Calculated properties

## ZnWO4 (P2/c), +0.75% uniaxial strain along [100]
GGA-PBEsol results
E_strain: 0.244 meV atom⁻¹
uniaxial normal stress (compression negative): 1.146 GPa